PET-OMAD-S (machine-learned potential) predicts that a (110) slab of CuSnP<sub>2</sub> (copper tin phosphide) (space group I-42d) (3.9 Å thick film) has an E<sub>surf</sub> of 0.76 J m⁻².
GGA-PBEsol predicts that a (100) slab of ScIn<sub>3</sub>Te<sub>4</sub> (scandium indium telluride) (space group I-42m) (12.4 Å thick film) (remark: doubtful: it includes the strain energy of another functional's geometry) has an E<sub>surf</sub> of 0.18 J m⁻².
GGA-PBE predicts that the (010) orthorhombic PdGe surface (3.6 Å thick film) (remark: doubtful: it includes the strain energy of another functional's geometry) has an E<sub>surf</sub> of 0.83 J m⁻².
GGA-PBE gives the (001) intermetallic Co<sub>3</sub>Cu<sub>2</sub> surface (space group Immm) (19.0 Å thick film) an E<sub>surf</sub> of 1.68 J m⁻².